DFT results

Compound, Space group, System, Method, Remark, Result
WIr3O8, No. 65, -, revPBE, -, atomic volume 11.3 Å³/atom
MgAu2SnS4, I-4, -, PBE, -, formation energy -0.41 eV atom⁻¹
Sr2Fe7F18, No. 2, -, PBE+U, -, largest local magnetic moment (spin contribution) 3.780 Bohr magnetons
In3PAsSb, No. 8, -, PBEsol, -, mean In-site bond distance (CN = 4) 2.671 Å
Pb2ZrHfO6, No. 160, -, MACE-MPA-0 (machine-learned potential), -, formation energy -2.66 eV atom⁻¹
HfZrN2, No. 12, -, r²SCAN+rVV10, doubtful: it includes the strain energy of another functional's geometry, formation energy -2.04 eV atom⁻¹
MnFeNi2, No. 119, under biaxial strain of +2.4% in the (001) plane, PBE, not the ground state, theoretical VBM–CBM gap 0.00 eV
InSc3Al2N6, No. 156, using the InGa3Al2N6 cell parameters, PBE, -, mean NN distance 1.941 Å; mean Sc-site bond distance (CN = 4) 2.012 Å
ZrTiSb2Br2, -, "sheet, on the lattice of ZrTiAs2Br2", PBEsol, doubtful, electronic DOS in a window of about ±0.2 eV centered on the Fermi energy 0.550 states/eV per atom
Na2TaNbO6, No. 146, under biaxial strain of +2% in the (0001) plane, GLLB-SC, doubtful, electron effective mass 3.47 mₑ
TiMo3CN3, P3m1, -, PET-OMAD-S (machine-learned potential), -, arithmetic mean of the Voigt and Reuss shear moduli 197.0 GPa; Young's modulus E in the Hill approximation 489.9 GPa; elastic constant C11 543.5 GPa; elastic constant C12 170.1 GPa; elastic constant C13 195.1 GPa; elastic constant C33 676.1 GPa
K3Mo2O7Cl, P63/mmc, -, PET-OMat-S (machine-learned potential), -, lowest zone-centre optic mode frequency (negative when imaginary) 33.38 1/cm